Calculated properties

crystal	symmetry	method	ΔE$_{f}$ [eV per atom]
Bi$_{8}$Ni$_{3}$Y$_{4}$	P$\bar{4}$m2, no. 115	r²SCAN+rVV10	-0.57
Ca2LaZn	I4/mmm	r²SCAN+rVV10	-0.15